DFT results

At the rVV10 level, Ti4STe7 (space group P3m1) shows a compression modulus of 35 GPa.

According to LDA, MgYPdAg (space group F-43m) has a compression modulus of 96 GPa.

According to PBEsol, Ti2WNi (space group P4/mmm) has a compression modulus of 185 GPa.

According to HSE06, ZnBr3 (space group C2) has a compression modulus of 4 GPa.

According to HSE06+D3(BJ), TiMoS3Se (space group P3m1) has a compression modulus of 63 GPa.

At the rVV10 level, AuPS2 (space group Cm) shows a compression modulus of 34 GPa.

At the PET-OMat-S (machine-learned potential) level, BaMgSbH (space group P3m1) shows a compression modulus of 32 GPa.

At the rVV10 level, CuSnSeS2 (space group C2/m) shows a compression modulus of 32 GPa.